First-principles data

C diffusion along the coincidence interface of Ru(0001) with Ta-terminated WC-type TaN(0001) (surface cell ratio 16:13, misorientation 13.9°, ε1 = 2.2% and ε2 = 2.2% in TaN) was studied in r2SCAN meta-GGA (remark: this method missed its lab check; an idealized interface), where its energy of the interstitial C above the most stable state of C there equals 0.00 eV.